Task: estimate the BEEF-vdW result for Mn3Co2IrSi6 (space group C2/m).
Answer: density of electronic states g(E) within roughly 0.4 eV on either side of the Fermi level 0.420 states/eV per atom and E_mix (ref. MnCoSi2 and MnIrSi2, both P4/mmm) 9.760 meV atom⁻¹

Q: What does DFT (PBEsol) give for Li substituting for Cr (14-fold site) in Cr (space group Pm-3n) (1 in 32)?
A: The density of electronic states g(E) within roughly 0.4 eV on either side of the Fermi level is 0.829 states/eV per atom.

Task: estimate the DFT (r2SCAN) result for Ag6Al (space group C2/m).
Answer: density of electronic states g(E) within roughly 0.4 eV on either side of the Fermi level 0.260 states/eV per atom

Q: What does DFT (PBEsol) give for substitutional In on the Ge site (InGe) in Ag2GeSiTe4 (space group Fmm2) (1 in 4)?
A: The density of electronic states g(E) within roughly 0.4 eV on either side of the Fermi level is 0.169 states/eV per atom.

Q: What does rVV10 give for VBr2I (space group Cmcm)?
A: The density of electronic states g(E) within roughly 0.4 eV on either side of the Fermi level is 0.618 states/eV per atom, the spin polarization P close to the Fermi level is 92.26 % and the max. atomic spin moment ms is 1.897 Bohr magnetons.

Q: What does hybrid DFT (HSE06) give for a neutral Ni vacancy (12-fold site) in Ni6In2N (space group P4/mmm) (36-atom cell)?
A: The density of electronic states g(E) within roughly 0.4 eV on either side of the Fermi level is 0.402 states/eV per atom.

Q: What does DFT (r2SCAN) give for substitutional Ni on the Ag site (NiAg) (8-fold site) in Mg5Ag4Cu (space group P4/mmm) (1 in 16)?
A: The density of electronic states g(E) within roughly 0.4 eV on either side of the Fermi level is 0.279 states/eV per atom.

Task: estimate the hybrid DFT (HSE06) result for a neutral vacant N site (VN) (site 3 of 4) in B3N2As (space group P3m1) (48-atom cell).
Answer: density of electronic states g(E) within roughly 0.4 eV on either side of the Fermi level 0.051 states/eV per atom

Q: What does vdW-DF3-opt2 give for HfTi3C2 (space group P-3m1)?
A: The density of electronic states g(E) within roughly 0.4 eV on either side of the Fermi level is 0.854 states/eV per atom.

Task: estimate the DFT (r2SCAN) result for Au substituting for Cu in CaCu3Ir4O12 (space group Im-3) (1 in 6).
Answer: density of electronic states g(E) within roughly 0.4 eV on either side of the Fermi level 0.595 states/eV per atom

Task: estimate the DFT (r2SCAN) result for BaRhZn2 (space group R3m).
Answer: density of electronic states g(E) within roughly 0.4 eV on either side of the Fermi level 0.483 states/eV per atom

Task: estimate the SCAN result for WCr4Al (space group F-43m).
Answer: density of electronic states g(E) within roughly 0.4 eV on either side of the Fermi level 0.589 states/eV per atom

Task: estimate the EV93 result for Li substituting for Cu (site 2 of 2) in Cu3SiTe4 (space group I-42m) (1 in 12).
Answer: density of electronic states g(E) within roughly 0.4 eV on either side of the Fermi level 0.473 states/eV per atom

Task: estimate the DFT (r2SCAN) result for a neutral Co vacancy (site 1 of 4) in TiWCo8Al2 (space group P3m1) (36-atom cell).
Answer: density of electronic states g(E) within roughly 0.4 eV on either side of the Fermi level 0.927 states/eV per atom, spin polarization P close to the Fermi level -37.22 %, total spin moment per cell 38.8 Bohr magnetons and max. atomic spin moment ms 1.801 Bohr magnetons

Task: estimate the r2SCAN+rVV10 result for Ni substituting for Rh in Mg5RhAg (space group P4/mmm) (1 in 4).
Answer: density of electronic states g(E) within roughly 0.4 eV on either side of the Fermi level 0.404 states/eV per atom

Task: estimate the SCAN+rVV10 result for TaMo2Se2Te4 (space group P3m1).
Answer: density of electronic states g(E) within roughly 0.4 eV on either side of the Fermi level 0.484 states/eV per atom

Task: estimate the DFT (PBEsol) result for P substituting for As (3-fold site) in Ba2PtAs2 (space group C2/m) (1 in 12).
Answer: density of electronic states g(E) within roughly 0.4 eV on either side of the Fermi level 0.434 states/eV per atom

Task: estimate the DFT (r2SCAN) result for Y2Pt6P (space group C2/m).
Answer: density of electronic states g(E) within roughly 0.4 eV on either side of the Fermi level 0.353 states/eV per atom

Q: What does SG4 give for TiRh4Zn2Ga (space group P4/mmm)?
A: The density of electronic states g(E) within roughly 0.4 eV on either side of the Fermi level is 0.253 states/eV per atom.

Task: estimate the r2SCAN+SOC result for CeC3O6H3 (space group R3m).
Answer: density of electronic states g(E) within roughly 0.4 eV on either side of the Fermi level 0.224 states/eV per atom, max. atomic spin moment ms 0.953 Bohr magnetons and magnitude of the largest atomic orbital magnetic moment 0.268 Bohr magnetons

Task: estimate the DFT (PBEsol) result for a neutral vacant In site (VIn) in La5Ag2In (space group I4/mcm) (32-atom cell).
Answer: density of electronic states g(E) within roughly 0.4 eV on either side of the Fermi level 1.302 states/eV per atom

Q: What does TM give for a neutral Zn-on-Sr antisite (ZnSr) (7-fold site) in Sr3Zn3Al (space group P-1) (28-atom cell)?
A: The density of electronic states g(E) within roughly 0.4 eV on either side of the Fermi level is 0.669 states/eV per atom.

Task: estimate the BEEF-vdW result for VRh6Ga (space group P4/mmm).
Answer: density of electronic states g(E) within roughly 0.4 eV on either side of the Fermi level 0.910 states/eV per atom

Task: estimate the optB88-vdW result for substitutional Ti on the vanadium site (Ti_V) in VWSn (space group I4/mmm) (1 in 10).
Answer: density of electronic states g(E) within roughly 0.4 eV on either side of the Fermi level 0.816 states/eV per atom

Task: estimate the DFT (r2SCAN) result for Si substituting for As in U2AsN2 (space group P-3m1) (16.7% Si).
Answer: density of electronic states g(E) within roughly 0.4 eV on either side of the Fermi level 0.800 states/eV per atom, spin polarization P close to the Fermi level 91.18 %, total spin moment per cell 17 Bohr magnetons and max. atomic spin moment ms 1.549 Bohr magnetons

Task: estimate the OFR2 result for substitutional Au on the Zn site (AuZn) in Mg4NiZn (space group Fmmm) (1 in 4).
Answer: density of electronic states g(E) within roughly 0.4 eV on either side of the Fermi level 0.414 states/eV per atom

Q: What does DFT (r2SCAN) give for a neutral Rh-on-Hf antisite (Rh_Hf) in Hf2V3Rh (space group R-3m) (24-atom cell)?
A: The density of electronic states g(E) within roughly 0.4 eV on either side of the Fermi level is 0.985 states/eV per atom.

Q: What does DFT (r2SCAN) give for a neutral vacant S site (VS) (site 3 of 4) in ZrMoS4 (space group P-3m1) (48-atom cell)?
A: The density of electronic states g(E) within roughly 0.4 eV on either side of the Fermi level is 0.306 states/eV per atom.

Task: estimate the DFT (PBEsol) result for substitutional Mn on the Co site (MnCo) (next to 6 Ge and 3 Hf) in HfCoGe (space group P-62c) (1 in 12).
Answer: density of electronic states g(E) within roughly 0.4 eV on either side of the Fermi level 0.462 states/eV per atom, spin polarization P close to the Fermi level -5.34 % and max. atomic spin moment ms 1.129 Bohr magnetons

Q: What does revTPSS give for Ag substituting for Mg in MgNi4Sb (space group F-43m) (1 in 4)?
A: The density of electronic states g(E) within roughly 0.4 eV on either side of the Fermi level is 1.009 states/eV per atom.

Task: estimate the vdW-DF2 result for Nb9Te16Se2 (space group Cm) (far pair).
Answer: density of electronic states g(E) within roughly 0.4 eV on either side of the Fermi level 0.485 states/eV per atom

Task: estimate the mBEEF result for substitutional S on the Se site (S_Se) (next to 2 Sn and 1 V) in a sheet of VSnSe4 (6.25% S).
Answer: density of electronic states g(E) within roughly 0.4 eV on either side of the Fermi level 0.358 states/eV per atom, spin polarization P close to the Fermi level 51.24 %, total spin moment per cell 4.446 Bohr magnetons and max. atomic spin moment ms 1.601 Bohr magnetons